Task: estimate the r2SCAN+U result for ScIn2VO6 (scandium indium vanadium oxide) in R3, no. 146.
Answer: u_rms,∥c(O, 298 K) 0.082 angstrom and root mean square atomic displacement (O, ⊥ c, 298 K) 0.074 angstrom

Task: estimate the HSE06 + SOC result for rock-salt ScN in Fm-3m.
Answer: undoped electrical conductivity over relaxation time at 600 K 0.0013 ×10¹⁸ per Ω m s and undoped electrical conductivity over relaxation time at 900 K 0.047 ×10¹⁸ per Ω m s